Simulation summary

M06-SX run on Zn2BaSi2O7 [Cmcm, #63] finished: theoretical widest gap in the density of states around EF = 5.572 eV, theoretical energy gap between occupied and unoccupied states = 5.572 eV
MACE-MPA-0 (machine-learned potential) run on AlPd8 [I4/mmm, #139] finished: volume per atom = 15 Å³/atom
r2SCAN meta-GGA run on BaPb2Ti3O9 [Pm], neutral Ba-on-Pb antisite (site 1 of 2), 30-atom cell, from the pure elements finished: E_form = -4.3 eV
DSH run on CrMg2SrN4 [Pmn2_1, #31], O_N (site 1 of 3), 1 out of 16 finished: theoretical widest gap in the density of states around EF = 3.123 eV, theoretical energy gap between occupied and unoccupied states = 3.123 eV, net magnetic moment of the simulation cell (spin only) = 1 μB, maximum spin magnetic moment on a single atom = 1.128 μB